First-principles data

crystal & space group & case & method & lattice constant a [Å] & lattice constant c [Å] & mean distance from the doped site to its 12 nearest neighbours [Å] & change in volume per atom [%] \\
\hline
Ti6CSb & R-3 & Sn substituting for Sb, 1 in 4 & r2SCAN & 8.006 & 7.032 & 2.950 & 0.172 \\